w-aluminum nitride, nearest-neighbor Zn(Al)–Zn(Al) pair, charge +1, spin 3/2, about Cs symmetry, nucleus: Zn with 4 N at 1.93 to 2.17 Å, part of the defect, 2.17 Å from the atom with the most spin, mean of 2 alike by HSE (remark: the isotropic part lacks core polarization) -> principal component of A(⁶⁷Zn) with the smallest absolute value -33.6 MHz, ⁶⁷Zn HFC tensor eigenvalue of intermediate magnitude -35.9 MHz, largest-magnitude principal value of the ⁶⁷Zn hyperfine tensor -40.7 MHz
tetragonal rutile tin dioxide, nearest-neighbor N(O)–Zn(Sn) pair, charge +2, spin 1/2, about C1 symmetry, nucleus: Zn with 3 O at 1.86 to 1.91 Å and 1 N at 2.17 Å, part of the defect, 2.17 Å from the atom with the most spin by HSE (remark: the isotropic part lacks core polarization) -> principal component of A(⁶⁷Zn) with the smallest absolute value -3.36 MHz, ⁶⁷Zn HFC tensor eigenvalue of intermediate magnitude -4.34 MHz, largest-magnitude principal value of the ⁶⁷Zn hyperfine tensor 10.3 MHz
BN in F-43m, Zn on B's site, charge +1, spin 1, about C3v symmetry, nucleus: Zn with 4 N at 1.79 to 1.83 Å, part of the defect, 1.83 Å from the atom with the most spin by HSE (remark: the isotropic part lacks core polarization) -> principal component of A(⁶⁷Zn) with the smallest absolute value -40.7 MHz, ⁶⁷Zn HFC tensor eigenvalue of intermediate magnitude -40.7 MHz, largest-magnitude principal value of the ⁶⁷Zn hyperfine tensor -61.6 MHz
alpha-alumina in R-3c, nearest-neighbor Mg(Al)–Zn(Al) pair, charge -1, spin 1/2, about C1 symmetry, nucleus: Zn with 6 O at 1.92 to 2.13 Å, part of the defect, 2.08 Å from the atom with the most spin by HSE (remark: HSE06, which gave the structure, may spread the hole too far; the isotropic part lacks core polarization) -> principal component of A(⁶⁷Zn) with the smallest absolute value -25.3 MHz, ⁶⁷Zn HFC tensor eigenvalue of intermediate magnitude -65.0 MHz, largest-magnitude principal value of the ⁶⁷Zn hyperfine tensor -69.4 MHz